Calculated properties

Task: estimate the DFT (r2SCAN) result for rhombohedral Rh$_{4}$Y$_{3}$ (space group R$\bar{3}$).
Answer: reflection dip wavelength λ$_{dip}$ 460 nm and reflectivity at the dip 43 %

Task: estimate the r2SCAN+rVV10 result for tetragonal BaCu$_{2}$Sb$_{3}$ (space group I4/mmm).
Answer: average Bader charge of Ba 1.25 e, average Bader charge of Cu -0.09 e and average Bader charge of Sb -0.36 e